crystal; space group; case; method; result
SrYScTe4; P2/m; (111) facet; r2SCAN+rVV10; "depth of the conduction band minimum below the vacuum level in semilocal DFT 4.27 eV; semi-local DFT ionization potential (IP) 4.73 eV"
B1 strontium telluride; -; Va_Sr⁰; r2SCAN; change in total supercell magnetisation on introducing a vacancy 1.16 Bohr magnetons
Cs2Co3S4; Ibam; -; r2SCAN; "maximum local moment m_max 2.26 Bohr magnetons; volume magnetization μ0M 0.00 T; magnetic energy difference ΔE = E_other − EFM (lowest-energy other order) -152 meV per magnetic atom"
SrBi2O4; C2/m; -; r2SCAN; average volume per atom 19.0 Å^3/atom
Ti5VRh6; Immm; (123) facet; LDA; electron work function 4.63 eV
Ti2VC3; P-3m1; -; r2SCAN; E_form -0.84 eV/atom
FeGa2O4; Imma; (100) facet; r2SCAN; γ_surf 1.25 J/m^2
Ba8MgNi7F32; P1; -; r2SCAN+U; "theoretical density 5.09 g cm⁻³; decomposition energy (negative if stable) 2 meV per atom"